Task: estimate the r²SCAN-D4//ωB97X-D3(BJ) result for the pre-reactive complex for the silylation reaction RhCl(CO)$_2$ + SiHCl$_3$ → Rh(SiCl$_3$)(CO)$_2$ + HCl in the gas phase (calculated as a singlet) (remark: not checked against measurements).
Answer: ΔH_298 with respect to the isolated reactants -57.1 kJ mol⁻¹